sinoite (Si₂N₂O), defect pair of fluorine at the oxygen position and aluminum at the silicon position, charge -1, spin 1/2, about C1 symmetry, nucleus: N with 3 Si at 1.72 to 1.75 Å, 1.75 Å from the atom with the most spin
functional: hybrid DFT (HSE06)
remark: this charge is never the stable one
smallest-magnitude principal value of the ¹⁴N hyperfine tensor: 7.37 MHz
intermediate-magnitude principal value of the ¹⁴N hyperfine tensor: 7.50 MHz
largest-magnitude principal component of the nitrogen-14 hyperfine interaction: 10.7 MHz
core-polarization contribution to the ¹⁴N isotropic hyperfine coupling constant: -0.76 MHz

h-BN in P63/mmc, O on N's site next to a vacancy of B, at the measured lattice, charge 0, spin 1, about C2v symmetry, nucleus: N with 3 B at 1.44 to 1.46 Å, 2.37 Å from the atom with the most spin, mean of 2 alike
functional: hybrid DFT (HSE06)
smallest-magnitude principal value of the ¹⁴N hyperfine tensor: 5.76 MHz
intermediate-magnitude principal value of the ¹⁴N hyperfine tensor: 5.77 MHz
largest-magnitude principal component of the nitrogen-14 hyperfine interaction: 10.0 MHz
core-polarization contribution to the ¹⁴N isotropic hyperfine coupling constant: -1.18 MHz